{"formula": "AlGaNi₂(110) slab", "sg": "No. 225", "case": "sites: 2", "xc": "RPA, on RPBE's structures", "ΔE_ads of CO at the RPA level [eV]": -0.80}
{"formula": "MnBi₁₀Te₇", "sg": "No. 12", "xc": "r²SCAN+rVV10", "ΔEf [eV/atom]": -0.19}